Calculated properties

Crystal; Space group; System; Method; Remark; Result
SrCaZr3O8; Cm; -; MACE-MPA-0 (machine-learned potential); -; volume 15.4 Å³/atom
FePd2Ni; P2/m; -; SCAN+rVV10; -; "average DOS within approximately ±0.2 eV of the Fermi level 0.579 states/eV per atom; mean Fermi speed 4.506 10⁵ m/s; degree of spin polarisation around E_F -54.49 %; maximum site-projected spin moment 3.270 Bohr magnetons"
NbW3SSe7; P3m1; at p = 3 GPa; r²SCAN+D3(BJ); -; volume strain ε_V -5.162 %
Cu2CdSnS3Se; Cc; -; r²SCAN+rVV10; doubtful: it includes the strain energy of another functional's geometry; energy relative to the Cm ordering with 67% unlike pairs 84.06 meV atom⁻¹
Cu3MnSe2S2; Cmm2; -; r2SCAN meta-GGA; -; volume 20.7 Å³/atom
Cs6H4ClF; C2/m; -; HSE06 hybrid DFT; doubtful; directionally averaged hole effective mass (harmonic mean) 1.742 m₀
Mo2Cr3; I4/mmm; -; SevenNet-0 (machine-learned potential); -; formation energy from the elements 0.00 eV atom⁻¹
KAuCdS2; P2/c; -; vdW-DF; -; directionally averaged hole effective mass (harmonic mean) 0.967 m₀